Relaxed structures from a DFT study of interstitial H near the interface of HfO2 on GaN(0001)

They can include metastable forms and reference structures, such as a clean host or a free molecule. Learned potentials proposed many of the starting structures, and made any amorphous part.

A periodic cell (Ga75H5Hf36N75O73, charge -1), relaxed in r2SCAN:
264
Lattice="11.4785 0 0 -0.4415 11.47 0 0.3635 -0.1144 23.3649" pbc="T T T"
N 6.721 0.42 0.08
N 8.952 2.607 0.071
N 5.779 3.373 0.063
N 2.579 3.965 0.072
N 10.973 4.731 0.092
N 4.881 6.387 0.112
N 1.828 7.031 0.098
N 10.246 7.882 0.066
N 1.003 10.286 0.066
N 0.565 1.609 0.168
N 7.986 5.633 0.225
N 7.005 8.638 0.204
N 4.162 9.341 0.218
N 9.331 10.924 0.328
N 3.675 0.982 0.364
Ga 4.373 4.568 0.715
Ga 0.557 8.456 0.667
Ga 8.489 0.848 0.785
Ga 10.731 2.938 0.83
Ga 7.546 3.789 0.775
Ga 1.265 5.257 0.76
Ga 9.815 6.11 0.781
Ga 8.826 9.072 0.756
Ga 2.799 10.601 0.764
Ga 5.397 1.627 0.875
Ga 2.246 2.203 0.89
Ga 6.627 6.861 0.944
Ga 3.528 7.598 0.909
Ga 5.842 10.075 0.854
Ga -0.335 11.403 0.979
N 0.528 8.484 2.613
N 7.567 3.803 2.745
N 4.458 4.57 2.712
N 1.409 5.262 2.677
N 9.693 6.085 2.696
N 8.908 9.113 2.745
N 8.478 0.765 2.752
N 5.385 1.539 2.805
N 2.276 2.246 2.825
N 10.685 3.053 2.794
N 6.637 6.861 2.846
N 3.525 7.611 2.833
N 5.827 9.97 2.805
N 2.743 10.677 2.754
N -0.376 11.447 2.876
Ga 6.721 0.271 3.428
Ga 3.615 0.977 3.406
Ga 8.92 2.55 3.405
Ga 5.8 3.333 3.395
Ga 2.707 4.05 3.382
Ga 11.109 4.922 3.431
Ga 7.995 5.586 3.409
Ga 4.856 6.345 3.428
Ga 1.664 7.079 3.43
Ga 10.307 7.818 3.408
Ga 7.149 8.661 3.416
Ga 4.045 9.4 3.404
Ga 0.984 10.165 3.404
Ga 9.319 10.898 3.41
Ga 0.496 1.782 3.459
H 0.062 6.64 4.058
N 6.703 0.246 5.375
N 3.602 0.994 5.362
N 0.498 1.759 5.405
N 8.896 2.53 5.376
N 5.805 3.315 5.354
N 2.704 4.071 5.355
N 11.084 4.787 5.423
N 8.018 5.598 5.373
N 4.921 6.358 5.381
N 1.865 7.131 5.43
N 10.179 7.925 5.414
N 7.124 8.657 5.378
N 4.051 9.415 5.368
N 0.951 10.157 5.372
N 9.321 10.939 5.372
Ga 8.462 0.748 6.013
Ga 5.372 1.517 5.97
Ga 2.273 2.277 5.977
Ga 10.657 3.032 6.046
Ga 7.579 3.814 5.992
Ga 4.471 4.58 5.988
Ga 1.373 5.347 6.01
Ga 9.79 6.116 6.012
Ga 6.688 6.874 6.006
Ga 3.606 7.639 6.021
Ga 0.491 8.372 6.02
Ga 8.875 9.171 6.044
Ga 5.806 9.929 6.002
Ga 2.717 10.674 5.993
Ga 11.095 11.434 5.993
N 5.383 1.5 7.915
N 2.277 2.275 7.931
N 4.487 4.577 7.938
N 2.714 10.68 7.948
N 11.534 -0.014 7.957
N 8.464 0.731 7.975
N 10.667 3.042 8.03
N 7.585 3.805 7.952
N 1.381 5.335 7.992
N 9.774 6.107 7.991
N 6.679 6.88 7.978
N 3.592 7.635 7.992
N 0.484 8.388 7.994
N 8.881 9.171 8.01
N 5.801 9.92 7.959
Ga 3.616 1.005 8.535
Ga 5.806 3.281 8.533
Ga 6.69 0.223 8.59
Ga 0.532 1.751 8.602
Ga 8.888 2.509 8.592
Ga 2.727 4.053 8.55
Ga 11.093 4.849 8.641
Ga 8.003 5.6 8.591
Ga 4.91 6.359 8.604
Ga 1.821 7.126 8.608
Ga 7.12 8.67 8.648
Ga 4.044 9.419 8.605
Ga 0.937 10.185 8.569
Ga 10.19 7.889 8.651
Ga 9.35 10.938 8.652
N 6.696 0.207 10.541
N 3.639 1.012 10.463
N 5.812 3.26 10.463
N 2.764 4.039 10.492
N 7.975 5.59 10.546
N 0.931 10.201 10.51
N 0.564 1.766 10.583
N 8.887 2.486 10.569
N 4.879 6.359 10.576
N 1.795 7.121 10.604
N 10.178 7.884 10.621
N 7.109 8.685 10.606
N 4.027 9.425 10.565
N 9.373 10.942 10.622
N 11.1 4.861 10.665
Ga 2.369 2.27 11.133
Ga 10.67 3.032 11.08
Ga 7.544 3.787 11.061
Ga 4.525 4.532 11.128
Ga 1.466 5.281 11.141
Ga 0.462 8.451 11.127
Ga 2.702 10.724 11.088
Ga 8.436 0.674 11.184
Ga 5.391 1.499 11.161
Ga 6.666 6.899 11.155
Ga 3.563 7.661 11.195
Ga 11.576 -0.018 11.266
Ga 9.697 6.123 11.311
Ga 5.766 9.949 11.285
Ga 8.873 9.165 11.36
O 10.591 2.804 12.936
O 7.509 3.673 12.931
H 8.849 9.254 12.912
O 2.496 11.034 12.871
O 5.355 1.296 12.964
O 2.508 2.39 13.028
O 4.814 4.229 12.953
O 2.072 5.265 12.953
O 6.413 6.906 12.998
O 0.621 8.632 13.005
O 0.325 0.083 13.139
O 8.296 0.61 13.111
O 9.236 6.231 13.088
O 3.387 7.875 13.084
O 5.629 9.937 13.146
Hf 8.811 2.469 13.916
Hf 1.535 7.047 13.889
Hf 0.694 1.936 13.989
Hf 6.455 5.109 14.093
Hf 3.914 0.837 14.169
Hf 5.135 8.044 14.188
Hf 3.357 4.348 14.347
Hf 1.229 10.198 14.345
O 4.711 6.04 14.62
O 11.44 5.984 14.681
Hf 6.881 11.083 14.651
Hf 9.434 6.184 15.025
O 6.818 9.001 14.979
O 8.95 4.106 15.068
O 1.872 0.811 15.161
O 1.49 3.417 15.197
O 3.085 10.454 15.169
O 10.461 1.839 15.367
O 2.421 5.915 15.427
O 5.563 0.405 15.545
O 7.755 1.708 15.535
O 3.976 2.544 15.461
O 1.465 8.277 15.479
O 7.438 6.33 15.587
O 6.037 4.1 15.777
O 11.328 10.155 15.806
O 8.55 10.719 15.869
O 4.298 8.388 16.116
O 9.692 7.939 16.235
Hf 0.699 4.947 16.331
Hf 10.715 0.177 16.673
Hf 6.003 2.232 16.707
Hf 7.831 8.837 16.661
Hf 9.368 3.136 16.921
O 9.999 5.255 16.868
Hf 4.196 10.402 16.855
Hf 2.981 7.14 16.997
Hf 2.508 2.219 17.052
O 6.242 10.188 17.119
Hf -0.006 8.59 17.2
O 4.654 5.859 17.299
O 2.424 4.358 17.375
Hf 6.677 5.466 17.425
O 0.73 6.597 17.512
O 0.847 1.173 17.556
O 7.536 3.458 17.597
O 11.407 3.56 17.572
O 3.555 0.526 17.698
O 6.873 7.517 17.912
O 2.051 8.917 17.859
O 9.794 1.427 18.042
O 4.431 2.845 18.1
O 10.628 10.21 18.197
O 6.114 0.928 18.348
O 8.189 9.583 18.664
Hf 3.829 4.749 18.801
O 8.422 5.83 18.807
O 4.429 9.835 18.838
Hf 10.398 5.652 18.865
O 3.087 6.747 19.055
O 10.459 7.681 19.099
Hf 11.53 2.259 19.188
Hf 6.375 10.579 19.163
O 2.148 2.676 19.303
O 5.871 4.864 19.251
Hf 4.306 1.167 19.622
O 10.072 3.732 19.605
Hf 7.885 7.603 19.725
Hf 2.849 8.946 19.712
Hf 9.637 10.491 19.95
O 11.376 0.582 20.323
O 2.34 10.748 20.331
O 8.346 0.175 20.43
O 6.427 8.938 20.453
O 5.695 0.069 20.739
O 5.534 2.517 20.688
O 1.392 5.116 20.666
O 1.348 7.902 20.823
O 3.913 4.715 20.952
O 10.076 5.909 21.047
O 9.035 8.751 20.986
O 3.994 7.94 21.119
Hf 6.151 4.416 21.168
O 6.88 6.469 21.175
O 11.167 9.878 21.228
O 2.96 1.499 21.337
O 11.677 2.872 21.265
O 7.929 3.417 21.252
Hf 10.84 7.85 21.296
Hf 2.145 3.355 21.436
Hf 2.638 6.451 21.41
Hf 7.078 1.345 21.501
Hf 1.441 -0.036 21.615
Hf 9.992 3.927 21.662
Hf 5.764 8.038 22.085
H 8.212 5.748 22.602
H 3.996 0.97 22.711
H 9.791 10.796 22.681

A periodic cell (Ga75H5Hf36N75O73, net moment 1 μB), relaxed in r2SCAN:
264
Lattice="11.4785 0 0 -0.4415 11.47 0 0.3635 -0.1144 23.3649" pbc="T T T"
N 6.719 0.422 0.076
N 8.946 2.603 0.057
N 5.769 3.375 0.061
N 2.562 3.978 0.105
N 10.979 4.729 0.127
N 4.895 6.38 0.106
N 1.835 7.027 0.126
N 10.252 7.884 0.082
N 0.999 10.254 0.102
N 0.575 1.585 0.157
N 8.01 5.64 0.248
N 7.001 8.638 0.2
N 4.167 9.347 0.206
N 9.329 10.932 0.319
N 3.669 0.977 0.36
Ga 4.367 4.569 0.711
Ga 0.558 8.432 0.693
Ga 8.816 9.083 0.715
Ga 8.483 0.851 0.777
Ga 10.736 2.91 0.785
Ga 7.54 3.79 0.753
Ga 1.258 5.266 0.791
Ga 9.837 6.117 0.799
Ga 5.841 10.08 0.837
Ga 2.8 10.595 0.76
Ga 5.393 1.626 0.865
Ga 2.246 2.202 0.886
Ga 6.632 6.861 0.936
Ga 3.556 7.605 0.878
Ga -0.335 11.387 0.976
N 8.469 0.771 2.747
N 10.696 2.986 2.749
N 7.549 3.812 2.717
N 4.437 4.577 2.712
N 9.782 6.131 2.746
N 0.517 8.397 2.699
N 8.881 9.145 2.717
N 5.378 1.539 2.798
N 2.272 2.257 2.823
N 1.35 5.319 2.757
N 6.667 6.856 2.842
N 3.577 7.621 2.808
N 5.827 9.978 2.793
N 2.731 10.667 2.754
N -0.372 11.413 2.874
Ga 6.714 0.276 3.424
Ga 3.61 0.978 3.402
Ga 8.906 2.55 3.397
Ga 5.787 3.336 3.385
Ga 2.691 4.061 3.397
Ga 11.071 4.801 3.399
Ga 8.028 5.584 3.418
Ga 4.888 6.335 3.422
Ga 1.795 7.106 3.394
Ga 10.227 7.908 3.373
Ga 7.132 8.667 3.407
Ga 4.058 9.418 3.399
Ga 0.984 10.14 3.421
Ga 9.309 10.92 3.406
Ga 0.51 1.745 3.454
H 9.336 4.299 4.235
N 5.806 3.313 5.344
N 10.216 7.887 5.349
N 6.7 0.24 5.369
N 3.602 0.992 5.356
N 0.498 1.763 5.397
N 8.896 2.51 5.39
N 2.709 4.066 5.36
N 11.11 4.824 5.392
N 7.999 5.609 5.395
N 4.906 6.358 5.372
N 1.814 7.117 5.361
N 7.13 8.654 5.366
N 4.046 9.407 5.359
N 0.953 10.161 5.378
N 9.326 10.924 5.364
Ga 8.459 0.724 6.022
Ga 5.372 1.515 5.968
Ga 2.276 2.271 5.981
Ga 10.664 3.04 6.042
Ga 7.571 3.806 6.003
Ga 4.477 4.575 5.989
Ga 1.392 5.339 6.015
Ga 9.781 6.112 6.018
Ga 6.667 6.884 6.014
Ga 3.579 7.633 5.998
Ga 0.493 8.383 6.017
Ga 8.892 9.149 6.022
Ga 5.806 9.924 6
Ga 2.722 10.677 5.995
Ga 11.093 11.438 5.997
N 5.383 1.498 7.909
N 2.277 2.272 7.928
N 4.487 4.575 7.934
N 2.715 10.679 7.944
N 11.533 -0.014 7.952
N 8.465 0.722 7.975
N 10.67 3.049 8.013
N 7.583 3.801 7.953
N 1.382 5.337 7.983
N 9.774 6.106 7.981
N 6.671 6.881 7.976
N 3.576 7.63 7.963
N 0.483 8.385 7.978
N 8.89 9.158 7.983
N 5.801 9.915 7.952
Ga 3.617 1.004 8.537
Ga 5.803 3.277 8.537
Ga 6.687 0.219 8.591
Ga 0.532 1.752 8.601
Ga 8.89 2.505 8.587
Ga 2.728 4.05 8.551
Ga 11.094 4.85 8.643
Ga 7.998 5.599 8.587
Ga 4.901 6.359 8.6
Ga 1.817 7.125 8.614
Ga 7.123 8.668 8.641
Ga 4.042 9.413 8.597
Ga 0.938 10.185 8.566
Ga 9.352 10.929 8.647
Ga 10.192 7.885 8.653
N 6.695 0.206 10.537
N 3.64 1.011 10.462
N 5.81 3.259 10.462
N 2.762 4.039 10.488
N 7.974 5.59 10.537
N 0.931 10.2 10.502
N 0.562 1.767 10.576
N 8.889 2.485 10.559
N 4.874 6.359 10.567
N 1.793 7.121 10.599
N 10.18 7.884 10.614
N 7.112 8.684 10.596
N 4.026 9.42 10.553
N 9.374 10.936 10.613
N 11.1 4.861 10.658
Ga 2.368 2.269 11.133
Ga 10.669 3.032 11.079
Ga 7.544 3.786 11.055
Ga 4.524 4.532 11.128
Ga 1.466 5.281 11.143
Ga 6.664 6.899 11.149
Ga 0.462 8.453 11.128
Ga 2.703 10.722 11.085
Ga 8.437 0.672 11.177
Ga 5.392 1.497 11.164
Ga 3.562 7.661 11.197
Ga 11.575 -0.018 11.262
Ga 9.695 6.122 11.306
Ga 5.765 9.946 11.277
Ga 8.873 9.163 11.358
O 10.591 2.809 12.932
O 7.508 3.675 12.922
H 8.851 9.251 12.908
O 2.497 11.035 12.866
O 5.363 1.291 12.967
O 2.506 2.393 13.025
O 4.812 4.23 12.951
O 2.07 5.271 12.951
O 6.408 6.905 12.99
O 0.619 8.636 13.001
O 0.326 0.088 13.133
O 8.3 0.613 13.101
O 9.233 6.236 13.079
O 3.385 7.877 13.081
O 5.627 9.935 13.135
Hf 8.809 2.473 13.909
Hf 1.533 7.052 13.89
Hf 0.694 1.941 13.988
Hf 6.456 5.109 14.091
Hf 3.915 0.836 14.167
Hf 5.136 8.045 14.185
Hf 3.358 4.355 14.347
Hf 1.227 10.204 14.341
O 4.709 6.041 14.618
Hf 6.877 11.09 14.639
O 11.436 5.989 14.677
Hf 9.429 6.194 15.016
O 6.817 9.01 14.972
O 8.938 4.114 15.059
O 1.873 0.816 15.159
O 1.486 3.422 15.197
O 3.081 10.456 15.169
O 10.457 1.85 15.367
O 2.418 5.925 15.426
O 5.561 0.402 15.546
O 7.748 1.712 15.524
O 3.977 2.544 15.457
O 1.454 8.285 15.479
O 7.432 6.337 15.581
O 6.032 4.105 15.777
O 11.325 10.168 15.802
O 8.547 10.73 15.867
O 4.295 8.388 16.115
O 9.694 7.948 16.23
Hf 0.696 4.956 16.325
Hf 10.71 0.187 16.673
Hf 6.005 2.234 16.701
Hf 7.832 8.846 16.653
Hf 9.363 3.146 16.911
O 9.987 5.266 16.855
Hf 4.192 10.4 16.855
Hf 2.516 2.222 17.044
Hf 2.983 7.139 17.001
O 6.24 10.184 17.121
Hf -0.003 8.6 17.184
O 4.652 5.867 17.305
O 2.428 4.359 17.362
Hf 6.678 5.472 17.422
O 0.719 6.602 17.515
O 0.843 1.203 17.552
O 7.534 3.46 17.592
O 11.39 3.6 17.598
O 3.55 0.525 17.706
O 6.889 7.519 17.91
O 2.059 8.917 17.86
O 9.796 1.439 18.042
O 4.425 2.84 18.102
O 10.642 10.217 18.196
O 6.119 0.931 18.347
O 8.205 9.589 18.659
Hf 3.825 4.742 18.798
O 8.422 5.818 18.804
O 4.434 9.842 18.843
Hf 10.399 5.642 18.853
O 3.073 6.735 19.066
O 10.431 7.673 19.112
Hf 11.526 2.27 19.189
Hf 6.386 10.582 19.154
O 2.128 2.728 19.317
O 5.865 4.865 19.25
Hf 4.322 1.158 19.622
O 10.062 3.735 19.619
Hf 7.919 7.604 19.71
Hf 2.858 8.943 19.712
Hf 9.648 10.497 19.948
O 11.404 0.581 20.318
O 8.361 0.184 20.426
O 6.445 8.938 20.438
O 2.357 10.739 20.351
O 5.711 0.069 20.738
O 5.542 2.518 20.686
O 1.357 5.133 20.713
O 1.352 7.912 20.836
O 3.896 4.713 20.954
O 9.041 8.764 20.999
O 10.06 5.917 21.058
O 4.003 7.932 21.12
Hf 6.146 4.424 21.161
O 6.896 6.473 21.169
O 11.172 9.88 21.236
O 2.958 1.505 21.329
O 11.664 2.873 21.28
O 7.925 3.434 21.259
Hf 10.843 7.85 21.291
Hf 2.131 3.358 21.429
Hf 2.632 6.45 21.413
Hf 7.089 1.35 21.492
Hf 1.446 -0.042 21.615
Hf 9.978 3.941 21.655
Hf 5.784 8.035 22.054
H 8.263 5.771 22.624
H 3.988 0.967 22.706
H 9.794 10.822 22.672

A periodic cell (Ga75H5Hf36N75O73, charge +1), relaxed in r2SCAN:
264
Lattice="11.4785 0 0 -0.4415 11.47 0 0.3635 -0.1144 23.3649" pbc="T T T"
N 6.708 0.413 0.06
N 8.948 2.598 0.086
N 5.766 3.372 0.069
N 2.562 3.973 0.103
N 10.979 4.727 0.138
N 4.892 6.375 0.104
N 1.833 7.025 0.117
N 10.249 7.869 0.089
N 0.996 10.249 0.099
N 0.569 1.582 0.172
N 6.996 8.633 0.2
N 4.162 9.343 0.204
N 8.008 5.64 0.257
N 9.336 10.912 0.305
N 3.666 0.973 0.36
Ga 8.48 0.821 0.72
Ga 7.532 3.793 0.739
Ga 4.363 4.569 0.703
Ga 0.556 8.426 0.683
Ga 8.813 9.067 0.705
Ga 10.745 2.911 0.779
Ga 1.262 5.266 0.779
Ga 9.835 6.107 0.812
Ga 5.834 10.073 0.826
Ga 2.797 10.59 0.75
Ga 5.39 1.623 0.854
Ga 2.246 2.2 0.879
Ga 6.622 6.859 0.928
Ga 3.552 7.602 0.866
Ga -0.334 11.379 0.971
N 8.458 0.721 2.709
N 7.563 3.816 2.73
N 4.438 4.575 2.711
N 0.511 8.39 2.696
N 8.883 9.127 2.715
N 2.727 10.665 2.749
N 5.378 1.541 2.793
N 2.265 2.257 2.822
N 10.675 2.996 2.773
N 1.354 5.317 2.752
N 9.774 6.094 2.777
N 6.661 6.854 2.838
N 3.574 7.619 2.802
N 5.821 9.972 2.788
N -0.374 11.412 2.873
Ga 8.879 2.493 3.221
Ga 6.7 0.267 3.402
Ga 3.606 0.975 3.391
Ga 0.505 1.743 3.447
Ga 5.784 3.337 3.376
Ga 2.692 4.059 3.39
Ga 11.089 4.8 3.392
Ga 8.012 5.593 3.412
Ga 4.882 6.336 3.415
Ga 1.796 7.106 3.385
Ga 10.226 7.889 3.37
Ga 7.129 8.665 3.395
Ga 4.053 9.415 3.388
Ga 0.983 10.134 3.413
Ga 9.316 10.898 3.384
H 9.255 3.563 4.965
N 3.612 0.986 5.347
N 8.918 2.659 5.326
N 5.774 3.318 5.339
N 10.216 7.887 5.349
N 9.336 10.947 5.349
N 6.723 0.271 5.353
N 0.524 1.748 5.396
N 2.694 4.068 5.356
N 11.082 4.803 5.378
N 8.006 5.593 5.377
N 4.91 6.363 5.367
N 1.814 7.117 5.354
N 7.136 8.663 5.358
N 4.054 9.414 5.352
N 0.957 10.156 5.372
Ga 8.463 0.681 6.022
Ga 5.367 1.519 5.969
Ga 2.305 2.267 5.982
Ga 4.45 4.591 5.989
Ga 1.38 5.347 6.006
Ga 9.777 6.114 6.022
Ga 6.673 6.891 6.003
Ga 3.583 7.638 5.995
Ga 0.496 8.383 6.016
Ga 8.896 9.151 6.018
Ga 5.81 9.929 5.993
Ga 2.725 10.675 5.992
Ga 11.113 11.429 6.001
Ga 10.809 3.035 6.13
Ga 7.462 3.863 6.053
N 8.477 0.756 7.942
N 5.386 1.507 7.905
N 2.283 2.277 7.926
N 4.485 4.584 7.931
N 5.809 9.931 7.94
N 2.718 10.685 7.939
N 11.541 -0.007 7.951
N 10.687 3.054 8.046
N 7.574 3.813 7.967
N 1.378 5.343 7.973
N 9.774 6.112 7.98
N 6.676 6.889 7.963
N 3.58 7.638 7.956
N 0.485 8.389 7.974
N 8.894 9.174 7.974
Ga 3.621 1.006 8.542
Ga 6.69 0.233 8.587
Ga 0.554 1.744 8.631
Ga 8.892 2.526 8.598
Ga 5.788 3.284 8.555
Ga 2.726 4.058 8.555
Ga 7.999 5.619 8.6
Ga 4.904 6.368 8.599
Ga 1.822 7.132 8.612
Ga 7.126 8.678 8.637
Ga 4.047 9.421 8.594
Ga 0.945 10.186 8.57
Ga 9.362 10.941 8.646
Ga 11.1 4.874 8.667
Ga 10.196 7.897 8.653
N 6.704 0.218 10.525
N 3.645 1.018 10.461
N 5.81 3.267 10.468
N 2.763 4.046 10.488
N 7.976 5.6 10.54
N 4.032 9.428 10.546
N 0.934 10.207 10.501
N 0.569 1.772 10.588
N 8.893 2.496 10.554
N 4.878 6.368 10.562
N 1.797 7.127 10.592
N 10.182 7.893 10.608
N 7.116 8.693 10.586
N 9.376 10.95 10.604
N 11.104 4.871 10.665
Ga 2.377 2.277 11.143
Ga 10.674 3.04 11.088
Ga 7.545 3.796 11.062
Ga 4.524 4.544 11.135
Ga 0.466 8.458 11.129
Ga 2.707 10.727 11.086
Ga 8.441 0.682 11.183
Ga 5.396 1.503 11.167
Ga 1.472 5.29 11.152
Ga 6.665 6.91 11.152
Ga 3.565 7.67 11.195
Ga 11.579 -0.015 11.271
Ga 9.696 6.135 11.313
Ga 5.77 9.955 11.273
Ga 8.875 9.172 11.353
O 10.592 2.814 12.933
O 7.512 3.681 12.922
H 8.854 9.267 12.901
O 2.494 11.045 12.862
O 5.369 1.292 12.965
O 2.508 2.401 13.028
O 4.815 4.236 12.952
O 2.075 5.278 12.952
O 6.408 6.912 12.987
O 0.62 8.639 12.998
O 0.323 0.093 13.136
O 8.303 0.624 13.096
O 9.232 6.247 13.08
O 3.385 7.884 13.075
O 5.631 9.943 13.126
Hf 8.811 2.48 13.917
Hf 1.533 7.057 13.893
Hf 0.695 1.947 13.994
Hf 6.461 5.118 14.093
Hf 3.918 0.841 14.166
Hf 5.133 8.052 14.183
Hf 1.228 10.209 14.341
Hf 3.365 4.361 14.353
O 4.712 6.049 14.616
Hf 6.877 11.095 14.636
O 11.438 5.992 14.675
Hf 9.431 6.202 15.019
O 6.814 9.017 14.965
O 8.932 4.122 15.061
O 1.879 0.821 15.158
O 1.488 3.427 15.2
O 3.085 10.458 15.159
O 10.458 1.859 15.37
O 2.419 5.93 15.43
O 5.562 0.406 15.543
O 7.749 1.715 15.524
O 3.981 2.549 15.453
O 1.453 8.292 15.479
O 7.434 6.349 15.58
O 6.031 4.112 15.775
O 11.327 10.177 15.802
O 8.547 10.734 15.862
O 4.295 8.393 16.111
O 9.696 7.954 16.229
Hf 0.697 4.962 16.327
Hf 7.829 8.847 16.646
Hf 10.704 0.189 16.673
Hf 6.005 2.238 16.7
Hf 4.193 10.405 16.849
Hf 9.363 3.153 16.915
O 9.987 5.271 16.854
Hf 2.516 2.223 17.036
Hf 2.984 7.147 17.001
O 6.241 10.188 17.115
Hf -0.003 8.607 17.181
O 4.652 5.873 17.304
O 2.425 4.36 17.365
Hf 6.68 5.477 17.418
O 0.84 1.212 17.547
O 0.715 6.609 17.517
O 7.532 3.462 17.591
O 11.389 3.614 17.61
O 3.547 0.526 17.698
O 6.89 7.521 17.908
O 2.057 8.921 17.858
O 9.797 1.444 18.044
O 4.425 2.844 18.095
O 10.641 10.22 18.196
O 6.111 0.933 18.345
O 8.204 9.59 18.654
Hf 3.827 4.746 18.791
O 8.424 5.815 18.805
O 4.433 9.836 18.835
Hf 10.402 5.639 18.853
O 3.071 6.74 19.068
O 10.415 7.67 19.12
Hf 6.382 10.581 19.145
Hf 11.526 2.269 19.187
O 5.867 4.867 19.245
O 2.143 2.711 19.319
Hf 4.308 1.165 19.611
O 10.057 3.73 19.621
Hf 7.926 7.605 19.701
Hf 2.855 8.952 19.706
Hf 9.642 10.498 19.946
O 11.397 0.584 20.32
O 2.345 10.75 20.333
O 8.352 0.185 20.419
O 6.446 8.939 20.431
O 5.695 0.068 20.729
O 5.534 2.524 20.681
O 1.352 5.131 20.694
O 1.343 7.917 20.827
O 3.895 4.718 20.95
O 9.035 8.768 21.004
O 10.062 5.91 21.065
O 3.997 7.939 21.119
Hf 6.145 4.427 21.151
O 6.898 6.473 21.167
O 11.166 9.88 21.238
O 2.954 1.501 21.343
O 11.67 2.875 21.285
O 7.924 3.431 21.272
Hf 10.836 7.85 21.287
Hf 2.139 3.359 21.414
Hf 2.624 6.454 21.391
Hf 7.07 1.343 21.474
Hf 1.442 -0.04 21.606
Hf 9.977 3.941 21.646
Hf 5.782 8.032 22.037
H 8.271 5.771 22.632
H 3.981 0.964 22.706
H 9.825 10.774 22.661
